Simulation summary

gaseous Zr(MeCp)(OMe), name: methoxo(methylcyclopentadienyl)zirconium by ωB97M-V//ωB97X-D3(BJ) → zirconium 5s content of the orbital vacated by vertical electron removal 51 %, zirconium 4d content of the orbital vacated by vertical electron removal 44 %, r.m.s. radius of the orbital that loses an electron on vertical ionisation 1.9 angstrom